[PBEsol (partly with r2SCAN force constants) + T-matrix and Boltzmann transport] β-silicon nitride, substitutional Fe impurity at the Si site (FeSi), orientation-averaged, defect charge -2, spin moment 4 μB, concentration 1·10²⁰ cm⁻³, neglecting scattering by free electrons and holes (remark: the same calculation in r2SCAN missed its lab check on dopants that give free carriers; the defect's scattering is probably a little low; leaves out scattering by the defect's spin or reorientation; may not be converged in the phonon mesh; this method makes the pure crystal's conductivity far too high; sensitive to a small gap between the defect's levels): added lattice thermal resistivity Δ(1/κL) at 300 K = 11 m K/kW